DFT results

Formula  Case  Functional  Remark  Potential energy relative to the perfect crystal at 3.12 fs [eV]  Potential energy relative to the perfect crystal at 3.91 fs [eV]  Potential energy relative to the perfect crystal at 5.49 fs [eV]  Potential energy relative to the perfect crystal at 8.8 fs [eV]  Potential energy relative to the perfect crystal at 12.37 fs [eV]  Potential energy relative to the perfect crystal at 18.28 fs [eV]
ZnGaInO4  PKA on the O sublattice, layered, Ga/Zn-ordered structure, axes b < a < c, bonded to 3 In and 1 Zn, 182-atom cell at 0 K, kicked along [-0.74 1 -0.52], 51° from pointing at a bonded neighbour, on a line that passes 0.7 Å from the Ga atom 3.8 Å ahead, one trajectory after a recoil of 17.2 eV  r2SCAN molecular dynamics  may be off, as a trajectory didn't conserve energy well; may depend on the k-points and the cell's size  1.04  1.55  2.67  4.50  5.83  8.34